Computed values

1. α-quartz silicon dioxide (#154), missing oxygen atom, charge -1, spin 1/2, about C1 symmetry, nucleus: O with 2 Si at 1.61 Å, 3.88 Å from the atom with the most spin: r2SCAN on HSE06 geometries (remark: a lower, rearranged state exists; in a test radical the isotropic part was over 25% off the all-electron value) isotropic ¹⁷O hyperfine coupling a -6.41 MHz, axial ¹⁷O hyperfine coupling b (A∥ = a + 2b) -0.50 MHz
2. monoclinic hafnium dioxide, silicon on the hafnium site, charge +1, spin 1/2, about C1 symmetry, nucleus: O with 3 Hf at 2.07 to 2.15 Å, 4.2 Å from the atom with the most spin: PBEsol on HSE06 geometries isotropic ¹⁷O hyperfine coupling a -4.60 MHz, axial ¹⁷O hyperfine coupling b (A∥ = a + 2b) -3.08 MHz, quadrupole coupling eQVzz/h of ¹⁷O -1.21 MHz, net spin on the atom (in its Voronoi cell) 0.018 electrons
3. elemental silicon (Si), carbon–oxygen complex (C(i)–O(i)), charge +1, spin 1/2, about Cs symmetry, nucleus: O with 3 Si at 1.77 to 1.84 Å, part of the defect, 2.53 Å from the atom with the most spin: PBEsol on HSE06 geometries (remark: sensitive to the k-mesh) isotropic ¹⁷O hyperfine coupling a 1.18 MHz, axial ¹⁷O hyperfine coupling b (A∥ = a + 2b) 0.12 MHz, quadrupole coupling eQVzz/h of ¹⁷O 5.66 MHz, net spin on the atom (in its Voronoi cell) 0.001 electrons
4. β-gallia (#12), arsenic on the oxygen site, charge 0, spin 1/2, on the O site with 3 Ga at a mean 1.91 Å, about Cs symmetry, nucleus: O with 4 Ga at 1.84 to 2.19 Å, 2.94 Å from the atom with the most spin: r2SCAN on HSE06 geometries (remark: this charge is never the stable one; in a test radical the isotropic part was over 25% off the all-electron value) isotropic ¹⁷O hyperfine coupling a -22.1 MHz, axial ¹⁷O hyperfine coupling b (A∥ = a + 2b) -4.85 MHz
5. disilicon dinitride oxide (Si2N2O) (#36), boron–vacancy complex (B(Si)–v(O)), charge 0, spin 1/2, about C1 symmetry, nucleus: O with 2 Si at 1.62 Å, 3.71 Å from the atom with the most spin: DD-PBE0 on HSE06 geometries isotropic ¹⁷O hyperfine coupling a -4.28 MHz, axial ¹⁷O hyperfine coupling b (A∥ = a + 2b) -0.36 MHz, quadrupole coupling eQVzz/h of ¹⁷O -5.37 MHz, net spin on the atom (in its Voronoi cell) 0.003 electrons
6. HfZrO4 (Pc), vacancy of O next to a vacancy of O, polar orthorhombic phase, Hf and Zr in alternate (001) planes, charge +1, spin 1/2, on the O site with 1 Hf and 2 Zr at a mean 2.11 Å and the O site with 2 Hf and 2 Zr at a mean 2.19 Å, about C1 symmetry, nucleus: O with 2 Zr at 2.14 to 2.15 Å and 2 Hf at 2.15 to 2.29 Å, 2.14 Å from the atom with the most spin: DD-PBE0 on HSE06 geometries isotropic ¹⁷O hyperfine coupling a -12.2 MHz, axial ¹⁷O hyperfine coupling b (A∥ = a + 2b) -1.97 MHz, quadrupole coupling eQVzz/h of ¹⁷O -1.20 MHz, net spin on the atom (in its Voronoi cell) 0.013 electrons
7. hafnium orthosilicate (HfSiO4) (#141), oxygen–silicon divacancy (v(O)–v(Si)), charge -1, spin 1/2, about C1 symmetry, nucleus: O with 2 Hf at 1.92 to 1.99 Å, 2.58 Å from the atom with the most spin: PBEsol on HSE06 geometries (remark: this charge is never the stable one) isotropic ¹⁷O hyperfine coupling a -16.1 MHz, axial ¹⁷O hyperfine coupling b (A∥ = a + 2b) -9.71 MHz, quadrupole coupling eQVzz/h of ¹⁷O 1.39 MHz, net spin on the atom (in its Voronoi cell) 0.062 electrons
8. 4H-carborundum (#186), oxygen–vacancy complex (O(C)–v(Si)), 4H polytype, charge 0, spin 1, on the hexagonal site of C and the quasi-cubic site of Si, about Cs symmetry, nucleus: O with 3 Si at 1.83 Å, part of the defect, 3.49 Å from the atom with the most spin: PBEsol on HSE06 geometries isotropic ¹⁷O hyperfine coupling a -0.05 MHz, axial ¹⁷O hyperfine coupling b (A∥ = a + 2b) 0.14 MHz, quadrupole coupling eQVzz/h of ¹⁷O 6.59 MHz, net spin on the atom (in its Voronoi cell) 0.006 electrons
9. β-trisilicon tetranitride, phosphorus–oxygen complex (P(Si)–O(i)), charge 0, spin 1/2, about Cs symmetry, nucleus: O with 1 P at 1.49 Å, part of the defect, 4.48 Å from the atom with the most spin: HSE06 isotropic ¹⁷O hyperfine coupling a 0.01 MHz, axial ¹⁷O hyperfine coupling b (A∥ = a + 2b) -0.10 MHz, quadrupole coupling eQVzz/h of ¹⁷O -4.77 MHz, field-gradient asymmetry η 0.24, net spin on the atom (in its Voronoi cell) 0.000 electrons
10. sapphire (aluminium oxide), missing oxygen atom, charge -1, spin 1/2, about C1 symmetry, nucleus: O with 4 Al at 1.81 to 2.02 Å, 4.29 Å from the atom with the most spin: HSE06 (remark: this charge is never the stable one) isotropic ¹⁷O hyperfine coupling a -80.0 MHz, axial ¹⁷O hyperfine coupling b (A∥ = a + 2b) -6.79 MHz, quadrupole coupling eQVzz/h of ¹⁷O 2.45 MHz, field-gradient asymmetry η 0.71, net spin on the atom (in its Voronoi cell) 0.058 electrons, net s spin on the atom (in its PAW sphere) 0.008 electrons
11. anatase (titania), missing titanium atom, charge -1, spin 1/2, about Cs symmetry, nucleus: O with 2 Ti at 1.79 to 1.82 Å, 2.62 Å from the atom with the most spin, mean of 2 alike: HSE06 (remark: this charge is never the stable one; the state is in doubt) isotropic ¹⁷O hyperfine coupling a -5.08 MHz, axial ¹⁷O hyperfine coupling b (A∥ = a + 2b) -1.43 MHz, quadrupole coupling eQVzz/h of ¹⁷O -0.76 MHz, field-gradient asymmetry η 0.53, net spin on the atom (in its Voronoi cell) 0.007 electrons, net s spin on the atom (in its PAW sphere) 0.001 electrons
12. monoclinic ZrO2 (P21/c), Cu on Zr's site, charge -2, spin 1/2, about C1 symmetry, nucleus: O with 1 Cu at 2.10 Å and 3 Zr at 2.14 to 2.26 Å, 2.1 Å from the atom with the most spin: HSE06 isotropic ¹⁷O hyperfine coupling a -40.9 MHz, axial ¹⁷O hyperfine coupling b (A∥ = a + 2b) -11.8 MHz, quadrupole coupling eQVzz/h of ¹⁷O -1.60 MHz, field-gradient asymmetry η 0.27, net spin on the atom (in its Voronoi cell) 0.065 electrons, net s spin on the atom (in its PAW sphere) 0.005 electrons
13. indium gallium zinc oxide (InGaZnO4) (#10), chromium on the gallium site, Ga and Zn ordered in rows, charge +1, spin 1, about Cs symmetry, nucleus: O with 1 Cr at 1.75 Å and 2 Zn at 2.04 Å, 1.75 Å from the atom with the most spin: r2SCAN on HSE06 geometries (remark: in a test radical the isotropic part was over 25% off the all-electron value) isotropic ¹⁷O hyperfine coupling a 0.59 MHz, axial ¹⁷O hyperfine coupling b (A∥ = a + 2b) -6.88 MHz
14. zircon (ZrSiO4), missing zirconium atom, charge -3, spin 1/2, about Cs symmetry, nucleus: O with 1 Si at 1.61 Å and 2 Zr at 2.15 to 2.30 Å, 2.73 Å from the atom with the most spin, mean of 2 alike: r2SCAN on HSE06 geometries (remark: this charge is never the stable one; the state is in doubt; in a test radical the isotropic part was over 25% off the all-electron value) isotropic ¹⁷O hyperfine coupling a -2.32 MHz, axial ¹⁷O hyperfine coupling b (A∥ = a + 2b) -5.60 MHz
15. bixbyite In2O3 (Ia-3), Ru on In's site, charge +2, spin 3/2, on the In site with 6 O at a mean 2.18 Å, about S6 symmetry, nucleus: O with 4 In at 2.10 to 2.26 Å, 4.04 Å from the atom with the most spin, mean of 6 alike: DD-PBE0 on HSE06 geometries isotropic ¹⁷O hyperfine coupling a -2.00 MHz, axial ¹⁷O hyperfine coupling b (A∥ = a + 2b) -0.67 MHz, quadrupole coupling eQVzz/h of ¹⁷O -1.52 MHz, net spin on the atom (in its Voronoi cell) 0.019 electrons
16. rutile stannic oxide (#136), iron on the tin site, charge +1, spin 3/2, about D2h symmetry, nucleus: O with 1 Fe at 1.90 Å and 2 Sn at 2.12 to 2.15 Å, 1.9 Å from the atom with the most spin, mean of 4 alike: r2SCAN on HSE06 geometries (remark: the ground state is unsure; in a test radical the isotropic part was over 25% off the all-electron value) isotropic ¹⁷O hyperfine coupling a -5.61 MHz, axial ¹⁷O hyperfine coupling b (A∥ = a + 2b) 4.96 MHz
17. zinc(II) oxide (ZnO), arsenic on the zinc site, charge +2, spin 1/2, about C3v symmetry, nucleus: O with 1 As at 1.79 Å and 3 Zn at 2.16 Å, 1.79 Å from the atom with the most spin: HSE06 (remark: this charge is never the stable one) isotropic ¹⁷O hyperfine coupling a -77.8 MHz, axial ¹⁷O hyperfine coupling b (A∥ = a + 2b) -11.4 MHz, quadrupole coupling eQVzz/h of ¹⁷O -6.30 MHz, field-gradient asymmetry η 0.00, net spin on the atom (in its Voronoi cell) 0.064 electrons, net s spin on the atom (in its PAW sphere) 0.009 electrons